DFT results

Formula, Space group, System, Theory, Remark, Result
B20 PtAl, No. 198, -, rVV10, -, DOS within ~0.4 eV of E_F 0.239 states/eV per atom
monoclinic LaYTa2O8, No. 3, "(001) biaxial strain, ε = +1.2%", r2SCAN, -, ε_s 19
orthorhombic TiFe2Co2Au, No. 44, -, MACE-MPA-0 (machine-learned potential), -, "G_Hill 74.01 GPa; E_Hill 195.4 GPa; frequency of the highest optical mode at Γ in the computed cell 260.4 1/cm; E_mix (ref. TiCo4Au and TiFe4Au, both F-43m) -26.65 meV atom⁻¹; Poisson's ratio (Voigt–Reuss–Hill average) 0.320; polycrystalline longitudinal sound velocity 5.278 km s⁻¹"
hexagonal LaAgSb, No. 194, -, PBEsol, -, formation energy per atom -0.8 eV per atom
rhombohedral NiAl4, No. 166, -, r2SCAN, -, DOS within ~0.2 eV of E_F 0.389 states/eV per atom
cubic Ca4Co, No. 221, -, r2SCAN, -, DOS within ~0.2 eV of E_F 0.704 states/eV per atom
hexagonal Ni6SnSb, No. 187, -, PBEsol, -, wavenumber of the lowest-lying optical phonon at the Brillouin zone centre (negative if imaginary) 105.6 1/cm
rhombohedral Cd3Hg2Se5, No. 160, -, PBEsol, without LO-TO splitting, maximum zone-center phonon frequency (no LO-TO splitting) 190 1/cm
orthorhombic ZnSnPAs, No. 24, -, PBEsol, -, computed minimum direct band gap 0.307 eV
cubic KBaAs, No. 216, -, PBEsol+D3(BJ), -, wavenumber of the lowest-lying optical phonon at the Brillouin zone centre (negative if imaginary) 113.5 1/cm
monoclinic K2Pd2PtTe4, No. 12, -, PBEsol, doubtful: the cell and its end members may not have kept one structure, "E_mix (ref. K2Pt3Te4 and K2Pd3Te4, both Fmmm) -0.902 meV atom⁻¹"
monoclinic Sn2Ge3Se6, No. 5, -, SCAN+rVV10, -, volume per atom 24 Å³ per atom